Calculated properties

With PBEsol ΔSCF on r2SCAN+rVV10 geometries, we obtain for a surface Si atom (bonded to 2 Si, and to Cl and P of the adsorbate; 0.1 Å below the adsorbate-free surface's top heavy atom) beside reacted PCl3 (split into P (on Si) and 3 × Cl (on Si)) on bare Si(100), with buckled dimers (p(2×2)) (coverage 0.85 per nm²) (remark: its lab check passed, but had no case like this; other products may be lower) a Si 2p3/2 binding energy (referenced to the vacuum level of the adsorbate-free surface, calibrated to one measured line) of 105.32 eV and a Si 2p3/2 chemical shift referenced to the substrate's own Si 2p3/2 line of 0.98 eV. With PBE0-D3(BJ)//ωB97X-D3(BJ), we obtain for the reactant complex of the gas-phase abstraction Rh(C2H4)2(acac) + H → Rh(CH3C(O)CHC(CH2)O)(C2H4)2 + H2 (doublet; acac: acetylacetonate) (remark: not checked against measurements) an enthalpy at 298 K with respect to the infinitely separated reactants of -106.3 kJ mol⁻¹. With r2SCAN+rVV10, we obtain for the band of the rock of CH3 bonded to Si (mixed with the bend of OH bonded to two Al; the higher in wavenumber of 2 such; 4 modes per cell) at the reacting site after the step O-H* + SiMe2(NMe2)2 → O-SiMe2(NMe2)* + HNMe2 on hydroxylated α-Al2O3(0001), with 15.3 bridging OH per nm² (1.4 nm² cell) (remark: not checked against measurements; the product may have lower forms) an IR intensity per cell with the field normal to the surface of 12 km/mol. Calculations on wurtzite GaN with Lu on 16.7% of the cation sites ((0001) film at +2% biaxial strain, one quasi-random Ga40Lu8N48 cell, single domain) with PBEsol (remark: the same calculation in r2SCAN+rVV10 missed its lab check) yield an effective thin-film piezoelectric coefficient d$_{33}$,f (substrate-clamped, along the surface normal) of 6.87 pm/V. Calculations on the gas-phase reaction SiH2Cl2 → SiHCl2 + H with a collision-limit estimate on ωB97M(2)//PBE0-D3(BJ) with Lindemann falloff (remark: not checked against measurements) yield a log10 of an upper bound on the rate constant in s⁻¹ at 300 °C, in 100 Pa of N$_2$ of -20.3. Calculations on an O atom (in C8H13HfO; bonded to C and Hf; accepting an H bond from O) of the adsorbed product of the step O-H* + Hf(MeCp)2Me(OMe) → O-Hf(MeCp)Me(OMe)* + MeCpH on (101) face of alpha-cristobalite SiO$_2$ carrying 4.9 hydroxyls per square nanometre as single silanols (adsorption density 0.61 nm⁻²) with PBEsol ΔSCF on r2SCAN+rVV10 geometries (remark: its lab check passed, but had no case like this; the product may have lower forms) yield an O 1s binding energy (referenced to the vacuum level of the adsorbate-free surface, calibrated to one measured line) of 537.35 eV and an O 1s chemical shift referenced to the substrate's own O 1s line of -0.59 eV. With HSE06 on r2SCAN geometries, we obtain for a Zn atom (neighbours O at 1.95, 1.99, 2.05 and 2.13 Å; H at 1.69 Å; nearest metal Ga at 2.89 Å; 1.69 Å from the defect) at interstitial H (charge -1; as H on metal; nearest metals Zn at 1.7 Å, In at 1.8 Å, Ga at 2.9 Å, Zn at 3.0 Å and In at 3.2 Å) in a-InGaZnO$_4$ (remark: such values missed their lab check; a learned potential made the glass; usually not the lowest form at this charge; includes a lasting rearrangement of the glass) a ⁶⁷Zn NQCC (C_Q) of 16.1 MHz and an electric-field-gradient (EFG) asymmetry η of 0.49. Calculations on AlH(CH$_3$)$_2$F* + IrF$_5$* → Al(CH$_3$)$_2$F* + IrHF$_5$* on IrAl(110) (Al/Ir termination) with harmonic transition-state theory on optB88-vdW//rev-vdW-DF2 (remark: the same calculation in rev-vdW-DF2 missed its lab check on barriers; a lower minimum than the products' lies just after the saddle; only an estimate, as no saddle converged) yield a log₁₀(k_−1/s⁻¹), reverse step, per site with θ = 1 for each reacting adsorbate, T = 300 °C of 13.1.